AlScZnO$_{4}$ (space group Imma), in the unit cell of ZnGaAlO$_{4}$ by r2SCAN → bulk modulus 248 GPa
ScPbO$_{3}$ (space group Pm$\bar{3}$m) by MACE-MPA-0 (machine-learned potential) → bulk modulus 124 GPa
Cd$_{2}$SeTe (space group R3m) by PBEsol+D3(BJ) → bulk modulus 55 GPa
hafnium oxysulfide (HfOS) (space group P2$_{1}$3) by PBEsol → bulk modulus 154 GPa
CoZn$_{4}$MgO$_{6}$ (space group P3m1) by MACE-MPA-0 (machine-learned potential) (remark: not the ground state) → bulk modulus 129 GPa
ZnN$_{2}$H$_{4}$Se (space group P2$_{1}$) by PBEsol → bulk modulus 23 GPa
trigonal ordered GaTe0.25Se0.25S0.5 (space group P3m1, trigonal) by PET-OMAD-S+D3(BJ) (machine-learned potential) → bulk modulus 38 GPa
AlGa$_{5}$As$_{6}$ (space group P3m1) by r2SCAN → bulk modulus 74 GPa
wurtzite indium phosphide (space group P6$_{3}$mc) by GFN1-xTB (tight binding) → bulk modulus 68 GPa; vs measured: InP (cubic, F-43m): bulk modulus 71 GPa
Al$_{3}$PAs$_{2}$ (space group Imm2) by GFN1-xTB (tight binding) → bulk modulus 68 GPa
NbTiSr$_{2}$O$_{6}$ (space group P4/mmm) by PBEsol → bulk modulus 185 GPa
SnSi$_{4}$Ge$_{5}$ (space group I$\bar{4}$m2) by PBE → bulk modulus 67 GPa
Al$_{3}$CuAg (space group P3m1) by PET-OMat-S (machine-learned potential) → bulk modulus 89 GPa
CuAg$_{3}$Br$_{4}$ (space group R$\bar{3}$m) by GFN1-xTB (tight binding) → bulk modulus 58 GPa
hafnium silicon selenide (HfSiSe) (space group P4/nmm) by PBEsol → bulk modulus 130 GPa
ZnCdAs$_{4}$ (space group F222) by r2SCAN → bulk modulus 49 GPa